We ran PBE on Pb2HfTiO6 in P4mm (-0.5% uniaxial strain along [001]) and found that its computed energy gap is 2.37 eV.
We ran PET-MAD-S 1.6 (machine-learned potential) on MgZn in P-6m2 (-0.75% biaxial strain in the (0001) plane) and found that its lowest zone-center optical phonon frequency (negative if imaginary) is 141.1 cm⁻¹.
When Mg2NbGeO6 in R3, rhombohedral is calculated with PBE, the mean density of states in a window of roughly ±0.2 eV centred on EF is 0.461 states/eV per atom.
We ran SevenNet-0 (machine-learned potential) on Li6CdCl8 (lithium cadmium chloride) in Fm-3m, cubic and found that its volume per atom is 18.8 Å^3/atom.